First-principles data

Task: estimate the DFT (r2SCAN) result for Sc2PdZn6 (C2/m, monoclinic).
Answer: C46 22.3 GPa

Task: estimate the DFT (r2SCAN) result for Ba2Mn2As2O (C2/m, monoclinic).
Answer: C11 126 GPa, C12 22.2 GPa, C13 33.3 GPa, C22 108 GPa, C23 36.1 GPa and C33 77.2 GPa

Task: estimate the DFT (r2SCAN) result for WMn4Ir (F-43m, cubic).
Answer: C11 347 GPa, C12 116 GPa and C44 117 GPa

Q: What does DFT (r2SCAN) give for FePt5 (P4/mmm, tetragonal)?
A: The C11 is 403 GPa, the C12 is 136 GPa, the C13 is 203 GPa, the C33 is 330 GPa, the C44 is 75.9 GPa and the C66 is 35.4 GPa.

Q: What does DFT (r2SCAN) give for LaY2S3 (P-3m1, trigonal)?
A: The C11 is 152 GPa, the C12 is 48.7 GPa, the C13 is 77.3 GPa, the C33 is 127 GPa, the C44 is 75.7 GPa and the C14 is 33.1 GPa.

Task: estimate the r²SCAN+rVV10 result for HgAs2 (P-3m1, trigonal).
Answer: C11 86.0 GPa, C12 18.4 GPa, C13 13.4 GPa, C33 25.0 GPa, C44 3.3 GPa and C14 -4.4 GPa

Task: estimate the DFT (r2SCAN) result for BaPdF5 (C2/c, monoclinic) (remark: elastically unstable).
Answer: C44 23.4 GPa, C55 32.7 GPa, C66 -19.7 GPa, C15 -1.0 GPa, C25 -14.5 GPa and C35 -28.5 GPa

Task: estimate the DFT (r2SCAN) result for Fr2KScF6 (Fm-3m, cubic).
Answer: C11 69.7 GPa, C12 20.9 GPa and C44 15.3 GPa